DFT results

Compound, Symmetry, Case, Functional, Calculated width of the largest electronic gap close to EF [eV], Calculated energy gap between occupied and unoccupied states [eV]
La3YO6, P-6m2, -, RS-DDH, 3.975, 3.975
Ga2AlSb3, P31m, "Te_{Sb} center (next to 4 Ga), substituted fraction x = 1/18", hybrid DFT (HSE06), 0.600, 0.000
Pb6SSe3Te2, P4mm, -, MS-PBEl, 0.604, 0.604
PdGeS2Se, C2/m, -, hybrid DFT (HSE06), 2.054, 2.054